Calculated properties

## near-interface oxygen vacancy in a-ZrO₂/a-Al₂O₃, 0.6 Å deep in the a-ZrO₂ layer measured from interface 2, bonded to 1 Al and 3 Zr
HISS results
remark: one site in one model; a metastable level in HSE06; a nearby site is lower; a lower state of another sort isn't counted; a lower structure may be missing; the same calculation in HSE06 missed its lab check
E(+2/+1) − E_V, with E_V of amorphous ZrO₂: 4.16 eV

## near-interface oxygen vacancy in a-HfO₂/a-InGaZn₄O₇, 6.7 Å deep in the a-InGaZn₄O₇ layer measured from interface 1, bonded to 2 Ga and 1 Zn
TASK results
remark: one site in one model; shallow levels aren't counted; a lower structure may be missing
stable charge state at the VBM of amorphous InGaZn₄O₇: 2 e
charge state of lowest formation energy at the conduction band minimum of amorphous InGaZn₄O₇: 0.00 e

## amorphous HfO2 with 6.7 OH per nm², reaction [C4H12NSi]* + Ru(tmm)(CO)3 → [C4H12NSi]Ru(tmm)(CO)2* + CO (Ru(tmm)(CO)3 = tricarbonyl(trimethylenemethane)ruthenium) at a full inhibitor layer of bis(dimethylamino)dimethylsilane (bound by SiMe2(NMe2)2 + H* → SiC4H12N* + C2H7N; 1.7 per nm²), 1.19 nm² cell, gas at 10 Pa
transition-state theory on optB88-vdW//r2SCAN+rVV10 results
remark: not checked against measurements; an unconfirmed saddle; one patch of a glass that a learned potential made; with estimated vibrations
log10 of the surface reaction rate constant relative to the adsorbed state, k in s⁻¹, T = 250 °C: -5.7

## reaction 3 AlH3(N(CH3)3)(g) + 1/2 [Cu(Me-amd)]2(g) → CuAl2(s) + AlH2(Me-amd)(g) + 3 N(CH3)3(g) + 7/2 H2(g), Me-amd: N,N'-dimethylacetamidinate
r2SCAN+rVV10//rev-vdW-DF2 results
remark: this method missed its lab check, putting depositions too far uphill
electronic contribution to the reaction energy: -1.64 eV
reaction Gibbs energy at 200 °C with all gaseous species at partial pressures of 1 bar: -4.32 eV
reaction Gibbs energy at 300 °C with all gaseous species at partial pressures of 1 bar: -4.84 eV
reaction Gibbs energy at 400 °C with all gaseous species at partial pressures of 1 bar: -5.36 eV

## Ti2N (P42/mnm), H migration by the interstitial mechanism, no tunneling, in the fastest direction, along [001], under 1 bar of H2, as if the solution stayed dilute and no compound formed
PBEsol + harmonic transition-state theory on rescaled r2SCAN geometries and vibrations results
remark: not checked against measurements; rough, as the barrier is comparable to kT; beyond the dilute limit, so only a formal value
log₁₀ of the permeability Φ (atoms m⁻¹ s⁻¹) at 100 °C: 26.8
log₁₀ of the permeability Φ (atoms m⁻¹ s⁻¹) at 400 °C: 23.4
log₁₀ of the permeability Φ (atoms m⁻¹ s⁻¹) at 800 °C: 21.8

## the Σ27 (552)[1-10] symmetric tilt grain boundary in fcc Rh
PBEsol results
remark: the same calculation in r2SCAN missed its lab check
grain boundary formation energy: 1.501 J m-2

## tetragonal CaAl₄ (I4/mmm, No. 139), Ca-rich by 0.2 at.%
r2SCAN + transition-state theory with r2SCAN vibrations results
remark: this method missed its lab check on diffusion in compounds; a lower path may exist
E_a(Ca, ∥ c, 300 °C) for net transport, non-tracer: 2.37 eV
log10 of the mass-transport (non-tracer) diffusion coefficient of Ca along the c axis in cm²/s at 100 °C: -33.3
log10 of the mass-transport (non-tracer) diffusion coefficient of Ca along the c axis in cm²/s at 300 °C: -22.2
log10 of the mass-transport (non-tracer) diffusion coefficient of Ca along the c axis in cm²/s at 400 °C: -19.1
D_0 of Ca for net transport (not tracer), ∥ c: 0.04 cm²/s
activation volume for net-transport (non-tracer) diffusion of Ca along the c axis: 0.83 atomic volumes

## isolated Mo adatom on Mo(110) with 0.25 ML of Pb substituted into the surface layer
transition-state theory on PBEsol with r2SCAN+rVV10's prefactor results
remark: not checked against measurements; the adatom is metastable, as it's lower once it enters or rearranges the surface; the added element's arrangement is assumed; the prefactor is assumed, and may be tenfold off
k_ex per path, adatom ↔ surface atom (T = 25 °C): 2.4e-16 s⁻¹
k_ex per path, adatom ↔ surface atom (T = 100 °C): 1.2e-10 s⁻¹
k_ex per path, adatom ↔ surface atom (T = 250 °C): 0.00038 s⁻¹
k_ex per path, adatom ↔ surface atom (T = 400 °C): 1.5 s⁻¹

## the gas-phase reaction Ge2H6 → GeH(GeH3) + H2
ωB97M-V//PBE0-D3(BJ) in PySCF results
remark: not checked against measurements
heat of reaction at 298 K (ΔH, negative if exothermic): 165.1 kJ/mol

## electron-impact cracking of AcOH gas to HOCO⁺ + CH₃ + 2e⁻, parent molecule: acetic acid
r2SCAN-D4//ωB97X-D3(BJ) results
minimum energy thermochemically required for the reaction at 0 K: 11.89 eV

## (2×2) phase of fcc-site O on Ir(111) at 1/4 ML coverage, reacted SiCl4 (split into Cl3Si (on Ir and O) and Cl (on Ir)), 0.98 nm⁻² coverage
r2SCAN on r2SCAN+rVV10 geometries results
remark: other products may be lower
work function with the adsorbate present: 5.61 eV

## clean Si(001)-(2×1) apart from the reaction site, reaction In(CH3)2* → InCH3* + CH3* (decomposition of an adsorbed fragment; the group's CH3 moves to a surface Si atom that is three or more bonds from its site, and its In atom bonds to a surface Si atom that is two bonds from its site) at the two atoms of one dimer (Si-In(CH3)2 and Si-CH3), 2.36 nm² surface cell
r2SCAN+rVV10 results
remark: not checked against measurements; the surface rearranged as it relaxed
reaction energy into the product at the optimal site identified: -1.80 eV

## isolated neutral Li–Be atom pair, spin treatment: unrestricted, state: lowest found
scalar-relativistic PBE0 results
remark: unlike r2SCAN's
excess of α over β electrons at an interatomic distance of 0.1 Å: 1
excess of α over β electrons at an interatomic distance of 0.25 Å: 1
excess of α over β electrons at an interatomic distance of 1.2 Å: 1

## tetragonal pentatungsten trisilicide (I4/mcm, No. 140), random distribution of W on the Si sublattice, 6.2 defects per 100 lattice sites, i.e. 17% of the Si sublattice
r2SCAN on PBEsol geometries results
density of states at the Fermi level: 0.55 states/(eV atom)

## AlN(0001) surface terminated by NH₂ on three quarters of the top Al and by NH₃ on the remaining quarter, reaction Mo(CO)6 → Mo(CO)5* + CO, 1.00 nm² supercell
ωB97M-V//r2SCAN+rVV10 results
remark: r2SCAN+rVV10 missed its lab check on barriers; the polar slab has an unscreened field
activation energy from the adsorbed state: 1.35 eV
ΔE‡ relative to the separated reactants: 0.84 eV

## the gas-phase dissociation CuCp → Cu + Cp
r2SCAN-D4//ωB97X-D3(BJ) results
remark: not checked against measurements
ΔE_diss(0 K): 2.21 eV

## GaN(101̄0) slab with 9.1 HCl per nm² adsorbed on its originally bare surface, 0.99 nm² surface cell
HSE06//r2SCAN+rVV10 results
remark: a rebuilt layer, which a real surface needn't reach
E_HOMO of the slab's top half (vs. vacuum level): -8.18 eV
CBM of the slab's upper half vs. vacuum: -4.56 eV

## reaction Al(CH3CH(CH2)CH3)3F* → Al(CH3CH(CH2)CH3)2F* + CH3CH(CH2)CH3* on Al-terminated γ-TiAl(110)
r2SCAN+rVV10//rev-vdW-DF2 results
remark: this method puts whole depositions too far uphill; the slab's lower magnetic state isn't used
ΔE of reaction with adsorbates at infinite separation: -0.20 eV

## Nb4B3C2 (Cmcm), r2SCAN structure, axes c < a < b
LAK + Boltzmann transport with a constant mean free path results
remark: not checked against measurements
transverse orbital magnetoresistance Δρ/ρ at Bλ = 100 T nm (averaged over three axes): 4.5 %
transverse orbital magnetoresistance Δρ/ρ at Bλ = 1000 T nm (averaged over three axes): 90 %
orbital magnetoresistance with field parallel to current (average of three axes, B times mean free path = 100 T nm): 2.2 %
orbital magnetoresistance with field parallel to current (average of three axes, B times mean free path = 1000 T nm): 22 %

## zinc-blende indium arsenide (F4̄3m, No. 216), antimony substitutional on arsenic, neutral defects, 1 × 10²⁰ cm⁻³, 300 K, RTA
PBEsol (partly with r2SCAN force constants) + T-matrix and Boltzmann transport results
remark: the same calculation in r2SCAN missed its lab check; the host's gap nearly or wholly closes in this functional
frequency below which phonons contribute 50% of κ_L: 0.95 THz
cutoff phonon mean free path for 50% accumulation of κ_lat: 300 nm

## zinc-blende indium phosphide (F4̄3m, No. 216), gallium substitutional on phosphorus, N↑ − N↓ equivalent to 2 μB at q = 0 and 1 μB at q = -1
HSE06 results
remark: the spin is unsure; such energies were too low in their lab check
vertical luminescence energy for conduction-band electron capture, initial defect charge 0: 0.27 eV
vertical absorption energy for exciting an electron from the defect at charge -1 to the conduction band: 0.80 eV
vertical photoluminescence energy for hole capture at charge -1: 0.55 eV
vertical absorption energy for exciting a valence band electron to the defect at charge 0: 1.08 eV

## hydroxylated m-ZrO₂(1̄11) with 4.5 bridging OH/nm², reaction O-H* + Hf(NO3)4 → O-Hf(NO3)3* + HNO3, surface cell area 1.33 nm², p = 10 Pa
transition-state theory on r2SCAN+rVV10 results
remark: this method missed its lab check on sticking probabilities; a higher saddle may lie on the way; a lower path may exist; includes a rearrangement of the surface; the adsorbed molecule has a nearly broken bond; the saddle may be that of another motion
log10 of net reaction events per site per second at 150 °C, disregarding competing reactions: -12.1
log10 of net reaction events per site per second at 250 °C, disregarding competing reactions: -6.2
log10 of net reaction events per site per second at 350 °C, disregarding competing reactions: -2.2
log10 of net reaction events per site per second at 450 °C, disregarding competing reactions: 0.7

## rhombohedral alumina (R3̄c, No. 167), corundum phase, relaxed shear deformation on the (011̄2) plane in the [011̄1̄] direction
RPBE results
remark: the same calculation in r2SCAN missed its lab check
ideal shear strength (ISS) taken as the first peak in true stress: 32.1 GPa

## gaseous AlF2I, name: difluoroiodoaluminium
ωB97X-D3(BJ) results
ZPVE: 0.168 eV

## amorphous In-Ga oxide (In:Ga = 1:1), O atom (bonded to 2 In and 2 Ga; 3.45 Å from the defect) at an O vacancy holding two H (charge +2; as one H on metal and a hydroxyl; the missing O was bonded to 1 In and 2 Ga; nearest metals Ga at 1.6 Å, In at 2.1 Å, Ga at 2.7 Å, Ga at 3.0 Å and In at 3.2 Å)
HSE06 on r2SCAN geometries results
remark: such values missed their lab check; a learned potential made the glass
¹⁷O quadrupolar coupling constant C_Q: 2.85 MHz

## gaseous ZrO(OH)⁻, singlet, anion of: hydroxooxozirconium
B2GP-PLYP-D3(BJ)//ωB97X-D3(BJ) results
singlet–triplet electronic energy gap (E_T − E_S): 0.59 eV

## clean (010) face of orthorhombic NiSi (Pnma, shortest axis b), surface Si atom (bonded to 4 Ni and Si, and to Si of the adsorbate; 0.1 Å above the adsorbate-free surface's top heavy atom) beside reacted SiH3Cl (split into SiH3 (on Ni and Si) and Cl (on Si)), 0.89 nm⁻² coverage
r2SCAN ΔSCF on r2SCAN+rVV10 geometries results
remark: its lab check passed, but had no case like this; the thin slab distorts; the surface is metastable, as it has a lower form; other products may be lower
E_B(Si 2p3/2) (E_F = 0, calibrated to one experimental line): 99.21 eV
Si 2p3/2 core-level shift with respect to the substrate line: -0.36 eV
initial-state component of the Si 2p3/2 binding energy shift with respect to the substrate line: -0.29 eV
final-state relaxation term in BE(Si 2p3/2) − BE(substrate Si 2p3/2): -0.07 eV

## a-InGaZnO (In:Ga:Zn = 1:3:2), Ga atom (bonded to 4 O at 1.80 to 1.86 Å), defect-free, melt-quenched sample 5
LAK on r2SCAN geometries results
remark: such values missed their lab check; a learned potential made the glass
gallium-71 quadrupolar coupling C_Q: -13.5 MHz

## Ge(111), with one H on each top Ge atom, etch step (*Ge)SiHF2 + H2O(g) → *GeH + SiHF2(OH)(g) (H2O breaking the last Si-Ge back bond), 1.25 nm² cell
transition-state theory on HSE06-D3(BJ)//r2SCAN+rVV10 with a ωB97M-V cluster correction results
remark: r2SCAN+rVV10 missed its lab check on barriers
log₁₀[r(1 Torr, 25 °C)/s⁻¹] for reaction from the gas phase (r per free site): -15.2
log₁₀[r(1 Torr, 250 °C)/s⁻¹] for reaction from the gas phase (r per free site): -8.0
log₁₀[r(1 Torr, 600 °C)/s⁻¹] for reaction from the gas phase (r per free site): -4.1
log10 k (k in s⁻¹, reaction from the adsorbed state, 25 °C): -8.2
log10 k (k in s⁻¹, reaction from the adsorbed state, 250 °C): 0.3

## gas-phase reaction WF3Cl3 → WF2Cl3 + F
PBE0-D3(BJ) results
bond dissociation enthalpy at 298 K: 388.3 kJ/mol
ΔS(298 K, 1 bar) for the reaction: 147 J/(mol K)

## gas-phase reaction AlMe3(SMe2) → AlMe3 + Me2S
PBE0-D3(BJ) results
R(Al-S_LG) in the reactant, LG = leaving group: 2.493 Å
sum of Wiberg-Mayer bond orders to the leaving ligand: 0.45
inverse compliance constant of the breaking bond: 58 N/m
Σq_Bader over the atoms of the leaving ligand, reactant state: 0.02 e
vertical electronic dissociation energy (unrelaxed fragments): 98 kJ/mol

## a-InGaZnO (In:Ga:Zn = 4:1:1), O atom (bonded to 4 In at 2.09 to 2.36 Å), defect-free, melt-quenched sample 3
r²SCAN results
remark: such values missed their lab check; a learned potential made the glass
¹⁷O quadrupolar coupling constant C_Q: 2.46 MHz
quadrupole asymmetry parameter η: 0.83